First-principles data

Within PBEsol on HSE06 geometries, Al on Zr's site next to W on Hf's site in HfZrO4 in Pc (polar orthorhombic phase, Hf and Zr in alternate (001) planes, charge +2, spin 1/2, about C1 symmetry, nucleus: Zr with 7 O at 2.05 to 2.53 Å, 2.53 Å from the atom with the most spin) (remark: the isotropic part is numerically unsure by about 3 MHz; the isotropic part lacks core polarization) is found to have an isotropic ⁹¹Zr hyperfine coupling a of 4.08 MHz. A germanium substitutional on zirconium complexed with a magnesium substitutional on zirconium in monoclinic zirconium oxide (charge -1, spin 1/2, about C1 symmetry, nucleus: Zr with 7 O at 2.09 to 2.21 Å, 3.12 Å from the atom with the most spin) was studied in HSE06 hybrid DFT (remark: this charge is never the stable one; the isotropic part is numerically unsure by about 3 MHz; the isotropic part lacks core polarization), where its isotropic ⁹¹Zr hyperfine coupling a equals 4.92 MHz.